porous OSG (SiCOH) with CH3/Si = 2/3 (Si₂₇C₁₈O₄₅H₅₄ cell), reaction Si-CH3 + CH3OH → Si-OCH3 + CH4 of one molecule with one Si-CH3 bond, in the product state for a single 1.84 Å bond selected for its low transition-state energy, attacked Si coordinated by 3 O and 1 C, leaving C by 3 H and 1 Si at 110°, 111° and 111° to that bond | r2SCAN+rVV10 (remark: the glass is a bond-switching model) | Si–O distance (attacked atom to the molecule's O) 1.62 Å
organosilicate glass (SiCOH) with one methyl group to three Si (modelled as Si30C10O55H30), reaction Si-CH3 + CH3OH → Si-OCH3 + CH4 of one molecule with one Si-CH3 bond, at one 1.84 Å bond picked as typical, with the attacked Si bonded to 3 O and 1 C, and the leaving C to 3 H and 1 Si at angles of 109°, 111° and 112° to the bond, in the product | r2SCAN+rVV10 (remark: the glass is a bond-switching model) | Si–O distance (attacked atom to the molecule's O) 1.62 Å